{"compound": "oxygen incorporated interstitially at the coincidence phase boundary between (001)-oriented TiSi₂ in the C54 structure and N-terminated, (111)-oriented TiN", "system": "solute coverage of one atom per 1.38 nm², surface unit cells matched 7:19, relative rotation 4.2°, -3.1% and -3.6% strain on TiN, a < b < c setting", "method": "DFT (PBEsol)", "remark": "not checked against measurements; an idealized interface, with no sites tried inside the TiN", "energy of the solute at its most stable segregation site minus that at an interstitial site in bulk TiSi₂ [eV]": -2.42}